According to harmonic transition-state theory on RPBE//rev-vdW-DF2, bond scission in HCOOH* to give HCO* and OH* on Ru(0001) with a pre-existing CH3 adlayer of density 5.9 nm⁻² (surface cell area 1.02 nm²) (remark: any barrier to entering the layer is left out) has a log10 of the reactive sticking coefficient at 300 °C, neglecting site blocking by the layer of -10.1.